Simulation summary

transition-state theory on HSE06-D3(BJ)//r²SCAN+rVV10 run on amorphous HfO₂ with 6.7 OH per 100 Å² of surface, HfCl4 adsorbed on a full inhibitor layer of CF3C2H4SH (bound by CF3C2H4SH + OH* → C3H4SF3* + H2O; 3.3 per nm²), less one molecule per cell,, lateral cell area 1.19 nm², under 10 Pa of gas (remark: not checked against measurements; one patch of a glass that a learned potential made; with estimated vibrations) finished: log₁₀ of the equilibrium fractional surface coverage of the undissociated molecule at 250 °C, reactions excluded = 0.0
rev-vdW-DF2//r²SCAN+rVV10 run on TiN(111), with a full layer of O in the places of the next N, and H on one O in three, carrying the product of O-H* + Ru(acac)2(CO)2 → O-Ru(acac)(CO)2* + Hacac, H2 adsorbed, surface cell area 1.62 nm² (remark: not checked against measurements; the precursor's own reaction is doubtful) finished: molecular E_ads, negative for exothermic adsorption = -0.04 eV
transition-state theory on HSE06-D3(BJ)//r²SCAN+rVV10 run on amorphous SiO2 with 4.1 OH per nm², reaction [C4H10O2Si]H* + Ru(EtCp)2 → [C4H10O2Si]Ru(EtCp)* + EtCpH (Ru(EtCp)2 = bis(ethylcyclopentadienyl)ruthenium) at a full inhibitor layer of butyltrihydroxysilane (bound by Si(nBu)(OH)3 + H* → SiC4H11O2* + H2O; 2.8 per nm²), less one molecule per cell,, 1.45 nm² cell, gas at 10 Pa (remark: not checked against measurements; one patch of a glass that a learned potential made; the separated products may be too high; the slab has a lower form; with estimated vibrations) finished: log10 of the rate coefficient for desorption of the gaseous product in s⁻¹ at 250 °C = 7.1